{"formula": "B20 PtAl", "xc": "SCAN", "volume [Å³ per atom]": 14}
{"formula": "Cs2RbVF6", "sg": "P-1", "xc": "PBE+U", "volume [Å³ per atom]": 21}
{"formula": "Al2Se3S2", "sg": "Cm", "case": "uniaxial strain ∥ [010]: -2%", "xc": "PBEsol", "volume [Å³ per atom]": 22}
{"formula": "MgFeIrSn", "sg": "F-43m", "xc": "MS-B86bl", "volume [Å³ per atom]": 16}
{"formula": "Na3Ba3Sb2Bi", "sg": "P-62m", "xc": "HSE06", "volume [Å³ per atom]": 36}
{"formula": "Mg7CuO8", "sg": "R-3m", "case": "pressurized to 5 GPa", "xc": "PBEsol", "volume [Å³ per atom]": 9}
{"formula": "Ni9ZnAs2", "sg": "P4/mmm", "xc": "HSE06", "volume [Å³ per atom]": 11}
{"formula": "Mg2ZnAl", "sg": "Amm2", "xc": "r²SCAN", "volume [Å³ per atom]": 19}
{"formula": "In3GaP4O16", "sg": "C2", "xc": "PET-OMat-S (machine-learned potential)", "volume [Å³ per atom]": 10}
{"formula": "KNa4Cl5", "sg": "Immm", "xc": "PBEsol", "volume [Å³ per atom]": 24}
{"formula": "CCl4 (carbon tetrachloride)", "sg": "C2/c", "xc": "HSE06+D3", "volume [Å³ per atom]": 28}
{"formula": "C20H12I2N4O4", "sg": "Cc", "xc": "r²SCAN+D3(BJ)", "volume [Å³ per atom]": 12}